compound	space group	system	method	remark	result
homoepitaxial Pd adatom at a close-packed step on Pd(100)	-	-	transition-state theory on r2SCAN+rVV10 with PBEsol's prefactor	this method missed its lab check on barriers; the slab's magnetism may be an artefact	per-path rate constant for hopping along the foot of the step at 25 °C 16000 s⁻¹; per-path rate constant for hopping along the foot of the step at 100 °C 740000 s⁻¹; per-path rate constant for hopping along the foot of the step at 250 °C 6.1e+07 s⁻¹; per-path rate constant for hopping along the foot of the step at 400 °C 7e+08 s⁻¹
gaseous Ta(NtBu)Br2	-	name: dibromo(tert-butylimido)tantalum	binary-encounter-Bethe (BEB) theory on G0W0 levels//ωB97X-D3(BJ)	not checked against measurements	electron-impact ionization rate constant (Maxwellian EEDF, T<sub>e</sub> = 2 eV) 8.9e-16 m³/s; electron-impact ionization rate constant (Maxwellian EEDF, T<sub>e</sub> = 3 eV) 6.9e-15 m³/s; electron-impact ionization rate constant (Maxwellian EEDF, T<sub>e</sub> = 5 eV) 4.3e-14 m³/s; electron-impact ionization rate constant (Maxwellian EEDF, T<sub>e</sub> = 10 eV) 2.1e-13 m³/s
wurtzite AlN(0001) sandwiched between short-circuited Ru(0001) electrodes	-	8 cation planes thick, hcp Ru strained to fit the film, abrupt single-domain model, with 1/3 H added for each outermost cation at its top interface, polarized away from the top interface, planes counted from the interface that the polarization points away from	r2SCAN+rVV10	not checked against measurements	DOS at the Fermi level in cation layer 7 0.0036 per eV per cation; DOS at the Fermi level in cation layer 8 0.012 per eV per cation
wurtzite GaN	P63mc	B on Ga's site next to P on N's site, charge +1, spin 1/2, about Cs symmetry, nucleus: Ga with 4 N at 1.93 to 2.00 Å, 4.37 Å from the atom with the most spin, mean of 2 alike	PBEsol on HSE06 geometries	this charge is never the stable one; the isotropic part lacks core polarization	isotropic hyperfine parameter a(⁶⁹Ga) -13.2 MHz; Ga-69 dipolar hyperfine constant A<sub>dip</sub> (A∥ = A<sub>iso</sub> + 2A_dip) 2.21 MHz